| Formula | Symmetry | Method | Result |
|---|---|---|---|
| HfZr7C4N | R3m | PET-MAD-S 1.6 (machine-learned potential) | transverse acoustic velocity v_T in polycrystalline form 3.698 km/s; Debye temperature from elastic wave velocities 483.8 K |
| Nb2WGe6 | C222 | HSE06 | V/N 15.6 Å³/atom |